Computed values

BEEF-vdW gives substitutional Bi on the Sn site (site 2 of 2) in orthorhombic Sn4CaSe5 [No. 71] (1 in every 12 substituted) a theoretical E_LUMO − E_HOMO of 0.000 eV.

DFT (r2SCAN) gives the (110) surface of Ir4Co5 [I4/mmm] (11.0 Å film) a total magnetic moment per atom of 1.28 Bohr magnetons per atom.

hybrid DFT (HSE06) predicts that the (100) surface of tetragonal GaZnCuIr [No. 119] (t_film = 3.8 Å) has a theoretical energy gap of 0.00 eV.

DFT (r2SCAN) predicts that the (11-20) surface of trigonal Ga2ZnPd2Y [No. 164] (t_film = 4.3 Å) has an electron work function of 4.41 eV.

hybrid DFT (HSE06) gives substitutional F on the C site (next to 3 Al and 3 Zr) in rhombohedral Zr2Al4C5 [No. 166] (1 in every 20 substituted) a substitution energy E_sub of -2.91 eV.

DFT (r2SCAN) gives tetragonal AgPdZr4 [No. 123] an atomic volume of 20.7 Å³/atom.

vdW-DF-cx gives substitutional Cu on the Cr site in cubic IrCr2 [No. 227] (1 in every 16 substituted) (remark: doubtful: it includes the strain energy of another functional's geometry) a substitution energy E_sub of 1.16 eV.

hybrid DFT (HSE06) predicts that the (100) surface of tetragonal TiRb2Cl4Br2 [No. 139] (t_film = 14.3 Å) has a theoretical direct band gap of 3.174 eV.

r²SCAN+SOC predicts that tetragonal ZnRhRuTi [No. 99] has an enthalpy of formation of -0.64 eV/atom.

HSE12 gives substitutional Zn on the Ag site in orthorhombic Ag2Ba [No. 65] (1 in every 16 substituted) (remark: doubtful) a DOS within ~0.4 eV of EF of 0.360 states/eV per atom.

vdW-DF-cx gives a neutral K vacancy in K2NiPbN6O12 [Fm-3] (44-atom cell) (remark: doubtful) a theoretical widest DOS gap near the Fermi level EF of 0.725 eV.

GAM gives the (100) surface of tetragonal RhCaSiN [No. 129] (t_film = 7.7 Å) (remark: doubtful) a DOS within ~0.2 eV of EF of 0.275 states/eV per atom.